In₃VO₇ (R3m) by PET-MAD-S 1.6 (machine-learned potential) (remark: without LO-TO splitting) → top zone-centre optical mode 926 cm⁻¹
Li₃TeS₃F (R3m) by PBEsol → theoretical density 2.707 g/cm3, mean nearest-neighbour (NN) spacing 2.094 Å, length of lattice vector a 7.236 Å, c 10.70 Å, average distance from the Li site to its 4 nearest neighbors 2.308 Å